Q: What does r2SCAN meta-GGA give for a Zn atom (bonded to 3 O and 1 H; to 4 O without the defect; 1.79 Å from the defect) at an O vacancy holding one H (charge +1; as H on metal; the missing O was bonded to 1 Ga and 2 Zn; nearest metals Ga at 1.9 Å, Zn at 2.0 Å, Zn at 2.6 Å, Zn at 2.8 Å and Zn at 2.9 Å) in amorphous Ga-Zn-O with Ga:Zn = 1:5 (remark: such values missed their lab check; a learned potential made the glass; includes a lasting rearrangement of the glass)?
A: The quadrupole coupling C_Q of ⁶⁷Zn is 22.2 MHz and the field-gradient asymmetry η is 0.56.

Task: estimate the r2SCAN meta-GGA result for a silicon interstitial (Siᵢ) in ZrN in Fm3̄m, #225 (remark: not checked against measurements; it pushes an atom of N off its site).
Answer: solution energy (against bulk Si) 7.06 eV

Task: estimate the r2SCAN meta-GGA result for substitutional selenium on the carbon site (SeC) in 4H-SiC in P6₃mc, #186 (4H, hexagonal C site, charge state +2).
Answer: displacement of Se from the lattice site 0.01 Å

Task: estimate the r2SCAN meta-GGA result for an O atom (bonded to 2 Ga and 1 Zn; 3.85 Å from the defect) at interstitial H (charge -1; as a hydroxyl; nearest metals Ga at 2.4 Å, In at 2.6 Å, In at 2.7 Å, Ga at 2.7 Å and Ga at 2.9 Å) in low-density non-crystalline InGaZnO₄ (mass density 5.53 g/cm³) (remark: such values missed their lab check; a learned potential made the glass; metals trap two of the electrons, and in HSE06 such forms are almost never as stable as charge +1).
Answer: quadrupole coupling C_Q of ¹⁷O 6.03 MHz and field-gradient asymmetry η 0.04

Q: What does B2GP-PLYP-D3(BJ)//ωB97X-D3(BJ) give for the gas-phase dissociative ionization e⁻ + CuCp(py) → CuCp⁺ + pyridine + 2 e⁻ (py: pyridine) (remark: not checked against measurements)?
A: The thermochemical threshold energy at 0 K is 9.32 eV.

Task: estimate the HSE06 hybrid DFT result for Ta on Zn's site in zinc-blende ZnSe in F-43m.
Answer: zero phonon line (electron capture at charge +2) 1.56 eV, relaxation energy (electron capture at charge +2) 0.28 eV, mean phonon energy (electron capture at charge +2) 25 meV, lower bound on the Huang Rhys factor (electron capture at charge +2) 11.6, classical barrier to nonradiative capture (electron capture at charge +2) 1.43 eV and emission peak if radiative (electron capture at charge +2) 1.28 eV

Q: What does ωB97M-V/SMD//B3LYP-D4 give for Ge–Ge bond scission in Ge(SiH₃)₂(OH)-GeH₃ (SiGe cluster model) by aqueous F⁻ (with 3 extra water molecules treated explicitly, 1 mol L⁻¹ etchant, direct pathway involving no adduct) (remark: this method missed its lab check; the change with temperature is unreliable; ωB97M-V's barriers for Ge and SiGe are far above those from measured etch rates)?
A: The Gibbs energy barrier at 80 °C (largest rise from the reactants or any minimum reached first) is 141.1 kJ/mol and the log10 of the Eyring rate per bond in s⁻¹ (80 °C, 1 mol/L of etchant) is -8.0.

Task: estimate the r2SCAN meta-GGA result for an O atom (bonded to 2 Ga and 1 Zn; 2.73 Å from the defect) at interstitial H (charge -1; as H on metal; nearest metals Zn at 1.7 Å, Zn at 1.8 Å, Ga at 2.5 Å, Zn at 3.1 Å and Ga at 3.3 Å) in amorphous Ga-Zn-O with Ga:Zn = 1:1 (remark: such values missed their lab check; a learned potential made the glass; usually not the lowest form at this charge).
Answer: quadrupole coupling C_Q of ¹⁷O 5.98 MHz and field-gradient asymmetry η 0.52

Q: What does ωB97X-D3(BJ) give for gaseous RhCp(PH3) (name: (cyclopentadienyl)(phosphine)rhodium) (remark: a ground state's spin is unsure)?
A: The shortest Rh-C distance (center to ligand) is 2.252 Å, the longest Rh-C distance (center to ligand) is 2.317 Å, the Rh-P distance is 2.251 Å and the Cp-Rh-P angle is 138 degrees.

Q: What does HSE06 hybrid DFT give for N on O's site next to interstitial H in monoclinic ZrO2 in P21/c (in its lowest form at each charge) (remark: not checked against measurements)?
A: The relaxation volume (charge 0) is 1.3 Å³, the slope of the formation energy with tensile biaxial strain in the (001) plane (charge 0) is -90 meV/% and the slope of the formation energy with tensile strain under uniaxial stress along [100] (charge 0) is -7 meV/%.

Q: What does r2SCAN ΔSCF give for C on Al's site in α-Al2O3 in R-3c (charge +1, atom: Al with 6 O at 1.79 to 2.26 Å, 3.1 Å from the defect) (remark: such values missed their lab check, which had only other elements)?
A: The core-level Al 2p binding-energy shift (relative to the perfect crystal) is 0.66 eV, the initial-state part of the Al 2p shift (relative to the perfect crystal) is 0.65 eV and the final-state (screening) part of the Al 2p shift (relative to the perfect crystal) is 0.01 eV.

Q: What does r2SCAN+rVV10//rev-vdW-DF2 give for the reaction cyclo[C(CHCH3)CHCHCHCHCH]* → cyclo[C(CHCH2)CHCHCHCHCH]* + H* on Ru(0001) precovered with 2.0 CN per nm² (slab area 1.02 × 10⁻¹⁴ cm² per cell) (remark: the same calculation in rev-vdW-DF2 missed its lab check on clean surfaces' barriers)?
A: The activation barrier from the adsorbed reactant is 0.74 eV, the reverse activation barrier from the separately adsorbed products is 1.16 eV and the energy of the transition state less that on the clean surface, both relative to the gas is -0.08 eV.

Task: estimate the r2SCAN+rVV10 result for the etch step (*Si)2SiF2 + F2(g) → (*Si)SiF3 + *SiF (F2 breaking the Si-Si back bond; once the site has reacted with 1 F2) on Si(111) covered by 1 ML F (one per top Si atom) (periodic surface cell, 1.15 nm² in area) (remark: a ligand bridges two atoms, which the equation doesn't show; an adsorbed atom starts beneath the surface; other bonds change too).
Answer: zero-point correction to the reaction energy (from the separated reactants to the product) 0.06 eV

Task: estimate the HSE06 at r2SCAN's lattice result for a vacancy on the hafnium sublattice next to a hydrogen interstitial (V(Hf)–Hᵢ) in hafnon (HfSiO₄) (charge state -3, C1 symmetry).
Answer: bond length H-O (at the defect) 0.972 Å and distance H···O (to the nearest acceptor that the defect's H faces) 2.181 Å

Q: What does r2SCAN meta-GGA give for a Ga atom (bonded to 4 O; 3.11 Å from the defect) at an O vacancy holding one H (charge +1; as H on metal; the missing O was bonded to 3 Ga; nearest metals Ga at 1.9 Å, Ga at 2.1 Å, Ga at 2.3 Å, In at 3.0 Å and Ga at 3.4 Å) in amorphous In-Ga oxide (In:Ga = 1:5) (remark: not checked against measurements; a learned potential made the glass; without the cell's charged background, about 0.2 eV higher per unit of positive charge; with the core hole its sign may differ)?
A: The initial-state Ga 1s binding-energy shift (relative to its element's mean in the defect-free film) is 0.20 eV and the initial-state Ga 1s binding-energy shift (relative to the same atom without the defect) is 0.07 eV.

Q: What does r2SCAN with HSE06 band edges give for substitutional chromium on the boron site (CrB) in cubic BP (using elemental reference phases for the atomic chemical potentials) (remark: not checked against measurements)?
A: The formation energy with Fermi level in mid gap is 3.76 eV and the most stable charge with Fermi level in mid gap is 1 e.

Q: What does HSE06 on r2SCAN geometries give for a Zn atom (bonded to 3 O and 1 H; to 4 O without the defect; 2.05 Å from the defect) at an O vacancy holding two H (charge +2; as one H on metal and a hydroxyl; the missing O was bonded to 2 In and 2 Zn; nearest metals In at 2.0 Å, Zn at 2.2 Å, In at 2.4 Å, Zn at 2.7 Å and Zn at 3.1 Å) in amorphous In-Ga-Zn oxide (In:Ga:Zn = 3:1:1) (remark: such values missed their lab check; a learned potential made the glass)?
A: The quadrupole coupling C_Q of ⁶⁷Zn is 36.8 MHz.

Task: estimate the scalar-relativistic CCSD(T) result for an isolated neutral P–Lu atom pair (lowest electronic state found, unrestricted calculation) (remark: unlike r2SCAN's).
Answer: net number of unpaired spins (0.45 Å apart) 0.00, net number of unpaired spins (1.1 Å apart) 0.00 and net number of unpaired spins (1.2 Å apart) 0.00

Task: estimate the transition-state theory on optB88-vdW//r2SCAN+rVV10 result for the reaction MoOCl4 → MoOCl3* + Cl* at a full inhibitor layer of pyridine (bound by pyridine → C5H4N* + ½ H2; 4.6 per nm²) on bare Mo(110) (1.54 nm² cell, gas at 10 Pa) (remark: not checked against measurements; a higher saddle may lie on the way; each molecule is taken to wait as the bound ion; from a constrained structure, not a true saddle; the adsorbed precursor is ionized, so this holds only at about one per cell; the product can fall back, so it assumes a further step that takes 1 s; the top may be a constrained point on the way into the layer; with estimated vibrations).
Answer: log10 of the net rate per site in s⁻¹, ignoring competing reactions (250 °C) -10.4, log10 of the net rate per site in s⁻¹, ignoring competing reactions (400 °C) -5.4 and log10 of the net rate per site in s⁻¹, ignoring competing reactions (550 °C) -3.7

Q: What does DFT (PBEsol) give for pseudomorphic Ti on Mg(0001) (remark: the same calculation in r2SCAN+rVV10 missed its lab check on wetting; a layer relaxed to another structure in this method)?
A: The energy per atom to add monolayer 3 from the unstrained bulk metal is 0.29 eV.

Q: What does rev-vdW-DF2 give for SiI surface species on a NbSi₂(101̄2) slab with silicon termination (remark: a pose with a barely broken bond is lower; some starts fell apart, so it may be short-lived)?
A: The net Bader charge on the adsorbate is -0.30 e, the work function change on adsorption (one adsorbate per 1.53 nm²) is 0.04 eV and the highest harmonic wavenumber of the adsorbate is 389 cm-1.

Task: estimate the r2SCAN-D4/SMD//B3LYP-D4 with no outer waters result for the aqueous equilibrium [Ga(H2O)6]³⁺ + C7H5O2⁻ ⇌ [Ga(C7H5O2)(H2O)5]²⁺ + H2O (ligand, in any protonation state: benzoate) (remark: the same calculation in ωB97M-V/SMD missed its lab check; the method's mean absolute error on like measurements is 8.8 log units).
Answer: log10 of the binding constant at 25 °C 14.6

Q: What does transition-state theory on r2SCAN+rVV10 (no better than guessing on published processes) give for the initial uptake of MoCl5 after the inhibitor acetylacetone (enol) (100 Pa; a full layer wherever it stays) on Mo(110) (clean) vs. a-SiO₂ (4.1 OH nm⁻²) (precursor pressure of 10 Pa) (remark: this method missed its lab check on sticking probabilities; first steps on ideal surfaces, not a film's selectivity; one patch of a glass that a learned potential made; the slab has a lower form; this approach missed its lab check on selectivity; uptake on Mo(110) is rough; uptake on SiO2 may be too low)?
A: The log10 of the uptake rate on Mo(110) over that on SiO2 (250 °C) is 1.0.

Task: estimate the rev-vdW-DF2//PBE0-D3(BJ) result for the gas-phase reaction CH3C(O)CHCO → OCCHCO + CH3 (remark: not checked against measurements).
Answer: reaction enthalpy at 298 K 331.2 kJ/mol